vdW-DF2 gives an otherwise bare TiC(100) slab with adsorbed ethanethiol (0.82 intact molecules per nm²) (remark: the same calculation in r2SCAN+rVV10 missed its lab check; at best metastable, as a reacted form is lower in r2SCAN+rVV10) a ΔE_ads (negative means binding) of -0.62 eV.
r²SCAN gives an In atom (with a share of the trapped electrons; neighbours O at 2.17, 2.25, 2.30, 2.32 and 2.45 Å; nearest metal Zn at 2.79 Å; 3.53 Å from the defect) at interstitial H (charge -1; as a hydroxyl; nearest metals Zn at 2.4 Å, In at 2.6 Å, In at 2.6 Å, In at 2.7 Å and In at 2.9 Å) in a-In-Zn-O (cation ratio In:Zn = 5:1) (remark: not checked against measurements; a learned potential made the glass; metals trap two of the electrons, and in HSE06 such forms are almost never as stable as charge +1; includes a lasting rearrangement of the glass; without the cell's charged background, about 0.2 eV higher per unit of positive charge; with the core hole its sign may differ) an In 1s binding energy shift without final-state effects, relative to the In average in the defect-free film of 0.42 eV and an initial-state ΔBE(In 1s) vs. the same atom without the defect of 0.68 eV.
optB86b-vdW on r2SCAN geometries gives Cu dissolved in Pd2Si [P-62m] (rich limits from the elemental reference phases or the onset of spontaneous vacancy formation, neglecting secondary compound phases) (remark: the same calculation in r2SCAN missed its lab check) an equilibrium activation energy Q for diffusion via Pd vacancies in the Pd-rich limit, measured from its lowest-energy site of 3.69 eV and an equilibrium E_a for Pd-vacancy-assisted diffusion from the ground-state site, Si-rich of 1.46 eV.
PBEsol ΔSCF on r2SCAN+rVV10 geometries gives an In atom (in C2H6In; bonded to 2 C, and to O of the surface) of reacted InMe3 (split into C2H6In (on O) and C2H6 (with CH3 from the slab, with no bond to the surface)) on α-cristobalite SiO2(101) surface with 4.9 OCH3 groups per nm² (surface coverage 0.61 nm⁻²) (remark: its lab check passed, but had no case like this; its calibration, in a metal, may not carry over; other products may be lower) a BE(In 3d5/2) relative to E_vac of the surface prior to adsorption (single-line experimental calibration) of 449.52 eV.
HSE06 gives an O vacancy near the interface of HfO2/SiO2 on Si(001) (0.1 Å into the amorphous HfO2 from interface 3, the second interface of SiO2 with HfO2, at a site bonded to 2 Hf + 1 Si) (remark: one site in one model; a lower structure may be missing; this method missed its lab check; includes rebonding) a mass-weighted structural difference between the equilibrium geometries in charge states +2 and 0 of 10.2 amu^½ Å.
r²SCAN predicts that In on Ga's site next to interstitial O in β-Ga2O3 [C2/m] (in its lowest form at each charge) (remark: the pair may not be bound; the supercell may bias an open shell's anisotropy; not checked against measurements) has a biaxial strain coefficient of the formation energy ((001) plane, tensile strain positive) in charge state +1, Fermi energy at the valence-band maximum of -234 meV/% and a strain coefficient of the formation energy for uniaxial stress along [100], tension positive, charge state q = +1, E_F = VBM of -31 meV/%.
r2SCAN with a full core hole gives an O atom (neighbours Ga at 1.80 Å (which has 4 O), Ga at 1.83 Å (4 O), Zn at 2.03 Å (5 O)) in a-Ga-Zn-O (cation ratio Ga:Zn = 5:1) (pristine, quenched model 7, 1 eV broadening, energies calibrated against the measured ZnO peak) (remark: such values missed their lab check; a learned potential made the glass) an O K-edge onset energy (σ = 0.25 Mb) of 532.50 eV, an O K-edge XAS centroid (528–548 eV) of 539.20 eV, an O K-edge XANES peak energy (peak 1 of 2) of 534.5 eV and a hν at the 2nd of 2 O K-edge absorption maxima of 538.3 eV.
rev-vdW-DF2 gives an ordered monolayer of the alcohol C18H38O (R-OH → RO* + H*, R = octadecyl, H* on a surface anion) on adsorbate-free rutile-type TiO2(110) (2-molecule cell, 5.23 molecules/nm²) (remark: this kind of calculation missed its lab check; sensitive to the slab's thickness; not every molecule is bonded to the surface; protons moved, so the layer isn't quite the equation's product) a film thickness from the topmost atom of the uncoated substrate to the topmost atom of the monolayer, ignoring hydrogen of 23.0 angstrom.
RPBE on rescaled r2SCAN geometries predicts that an isolated [110] nanowire with a diameter of 0.8 nm, made of HfN [Fm-3m] (14-atom Hf7N7 repeat unit, competing spin configuration, largest moment 0.37 μB, sum of moments 0.41 μB) (remark: not checked against measurements; another spin state competes) has a G_ball/A (300 K, transport along the wire) of 0.510 ×10¹⁵ S/m².
r²SCAN predicts that the Σ = 5 (210) symmetric tilt boundary about [001] in fcc copper decorated with substitutional titanium (30-site bicrystal (narrowest width 3.6 Å, GBs 12 Å apart) with one Ti per 0.14 nm² of GB, stretched normal to the GB plane at 0 K with the lateral cell vectors frozen) (remark: not checked against measurements; usually a few % past an instability) has an ideal tensile strength (maximum normal stress) of 18.6 GPa.
r²SCAN predicts that an isolated [111] nanowire with a diameter of 1.92 nm, made of AlNi [Pm-3m] (122 atoms/cell, cell formula Al61Ni61) (remark: this method missed its lab check on elements' work functions) has a Φ of 4.76 eV.
r²SCAN predicts that an O atom (bonded to 2 Ga; to 3 Ga without the defect; 1.63 Å from the defect) at an O vacancy (charge +2; the missing O was bonded to 3 Ga; nearest metals Ga at 1.8 Å, Ga at 2.0 Å, Ga at 2.3 Å, Ga at 2.5 Å and Ga at 3.2 Å) in a-In-Ga-O (cation ratio In:Ga = 1:5) (remark: not checked against measurements; a learned potential made the glass; includes a lasting rearrangement of the glass; without the cell's charged background, about 0.2 eV higher per unit of positive charge; with the core hole its sign may differ) has an O 1s binding energy shift without final-state effects, relative to the O average in the defect-free film of -0.39 eV and an initial-state ΔBE(O 1s) vs. the same atom without the defect of 0.33 eV.
HSE06 on r2SCAN geometries gives BAs (F-43m) with Mg on 3.12% of the B sites (1.1×10²¹ cm⁻³) (periodic array of neutral dopants, at the undoped r2SCAN lattice, no spin-orbit coupling) (remark: this method missed its lab check) a computed change in E_g on adding as many holes to the undoped host in jellium of -0.014 eV, an optical effective mass of the undoped host with the same number of holes in a jellium background of 0.350 m_0 and an unscreened plasma energy of the pristine host with as many holes and a uniform compensating background charge of 2.12 eV.
LAK on r2SCAN geometries gives an O atom (bonded to 1 In, 1 Ga and 2 Zn; 3.99 Å from the defect) at an O vacancy with one H 2.2 Å away (charge -1; as H on metal; the missing O was bonded to 1 In, 1 Ga and 2 Zn; the metals nearest to the vacant site are Ga at 1.7 Å, Zn at 1.8 Å, Zn at 2.3 Å, In at 2.4 Å and Zn at 2.9 Å) in a-InGaZnO4 obtained at a quenching rate of 3 K ps⁻¹ (remark: such values missed their lab check; a learned potential made the glass; metals trap two of the electrons, and in HSE06 such forms are almost never as stable as charge +1) a C_Q (e²qQ/h) of ¹⁷O of 1.59 MHz.
harmonic transition-state theory on RPBE//rev-vdW-DF2 gives the reaction AlH(CH3)F* → AlHF* + CH3* on Al/Ru-terminated RuAl(110) (remark: only an estimate, as no saddle converged) a log10(k_f/s⁻¹) at 200 °C of 10.7, a log10(k_f/s⁻¹) at 300 °C of 11.0, a log10(k_f/s⁻¹) at 400 °C of 11.2, a log10 k_b (s⁻¹ per site, unit coverages) at 300 °C of 10.7 and a common logarithm of the reaction probability per molecule striking the surface from the gas at 300 °C of 0.0.
r2SCAN on HSE06 geometries predicts that Au on Si's site next to Sn on Si's site in diamond cubic Si [Fd-3m] (charge +1, spin 1, about C3v symmetry, nucleus: Si with 3 Si at 2.34 to 2.36 Å and 1 Au at 2.42 Å, 2.42 Å from the atom with the most spin, mean of 3 alike) (remark: the ground state is unsure; the isotropic part lacks core polarization) has an isotropic ²⁹Si hyperfine parameter A_iso of -34.5 MHz and an axial component b of the ²⁹Si hyperfine tensor (A∥ = a + 2b) of -14.0 MHz.